Formula & Symmetry & Theory & Electron mass (at 4° from a) [m_e] & Electron mass (along b) [m_e] & Electron mass (at 4° from the normal to the ab plane) [m_e] \\
\hline
C13H11N3O2 & No. 9 & r2SCAN+rVV10 & 4.5 & 9.8 & 29 \\